Calculated properties

crystal	space group	case	method	remark	result
Zr3MoRu2Si3	Cm	Ta substituting for Zr (site 1 of 2), 1 in 9	rMS-RPBEl	-	mean density of states in a window of roughly ±0.4 eV centred on E$_F$ 0.372 states/eV per atom
rhombohedral HfZr$_2$MoC$_4$	R3m	neutral vacancy on the Hf sublattice, 32 atoms/cell	DFT (PBEsol)	-	mean density of states in a window of roughly ±0.4 eV centred on E$_F$ 0.363 states/eV per atom
scheelite-type BaWO4	I41/a	Hf substituting for W, 1 in 8	DFT (PBEsol)	-	substitution energy E$_{sub}$ 3.01 eV
In2Al3N5	I-4m2	-	SCAN	-	calculated largest eigenvalue gap in the neighborhood of the Fermi level 1.861 eV; calculated energy of the lowest unoccupied state relative to the highest occupied state 1.861 eV
monoclinic SnGe$_7$Se$_7$Te	Pm	neutral vacancy on the Ge sublattice (site 3 of 7), 32 atoms/cell	DFT (LDA)	doubtful: the cells may differ in a second way, such as a distortion that only some of them made, so their differences needn't come from the stated change	calculated energy of the lowest unoccupied state relative to the highest occupied state 0.000 eV
A15 V$_3$Ir	Pm$\bar{3}$n	Mg incorporated on the vanadium sublattice, substituted fraction x = 1/24	r2SCAN+SOC	-	substitution energy E$_{sub}$ 1.57 eV
Rb4OBr2	I4/mmm	(001) surface, 8.5 Å film	hybrid DFT (HSE06)	-	valence band maximum below the vacuum level 3.23 eV
hexagonal VIrGa	P$\bar{6}$2m	(10$\bar{1}$0) surface, 6.2 Å thick layer	HISS	doubtful: it includes the strain energy of another functional's geometry	surface energy 1.75 J m⁻²
orthorhombic TaRhNi$_2$	Amm2	neutral interstitial C, 32-site supercell, all Δμ = 0 relative to the elemental phases	AM05	doubtful: it includes the strain energy of another functional's geometry	energy of formation 1.44 eV
Cd7ZnTe8	P3m1	neutral Te vacancy (site 3 of 8), 48-atom cell	hybrid DFT (HSE06)	-	avg. 1NN radial relaxation around the defect (+ outward, − inward) -0.492 Å; maximum displacement of a host atom from its unrelaxed position 0.995 Å
hexagonal LiBaAs	P$\bar{6}$m2	Y incorporated on the Ba sublattice, substituted fraction x = 1/8	DFT (r2SCAN)	-	substitution energy E$_{sub}$ 0.87 eV
ScTiNi4Ga2	P-6m2	neutral Ni vacancy (next to 3 Ga, 4 Ni, 3 Sc and 1 Ti), 32-atom cell	DFT (r2SCAN)	-	mean density of states in a window of roughly ±0.4 eV centred on E$_F$ 0.670 states/eV per atom